HSE06+D3(BJ) gives orthorhombic SiSe2 (Ibam) a calculated max. energy gap near EF of 2.453 eV and a calculated highest occupied to lowest unoccupied eigenvalue gap of 2.453 eV. Experimentally, SiSe2 (phase not stated) has a band gap of 2.4 eV.

r2SCAN+D3(BJ)-ATM gives substitutional Cd on the Ga site (site 1 of 2) in ScIn2Ga2N5 (R3m, No. 160) (substituted fraction x = 1/6) (remark: doubtful: the moment doesn't fit the electron count, so bands are partly filled on this k-mesh) a calculated max. energy gap near EF of 0.870 eV and a calculated highest occupied to lowest unoccupied eigenvalue gap of 0.000 eV.

OFR2 gives substitutional Al on the Si site (next to 3 Ge and 1 Si) in Ge3Si (C2, No. 5) (substituted fraction x = 1/6) a calculated max. energy gap near EF of 0.646 eV and a calculated highest occupied to lowest unoccupied eigenvalue gap of 0.000 eV.

DFT-HSE06 predicts that HP3-SiS2 has a calculated max. energy gap near EF of 4.304 eV and a calculated highest occupied to lowest unoccupied eigenvalue gap of 4.304 eV.